Task: estimate the strained cells' stresses (r2SCAN+rVV10) result for beta-GaSe (temperature: 300, carriers: holes, doping: 19).
Answer: longitudinal modulus, as AMSET was given it 58 GPa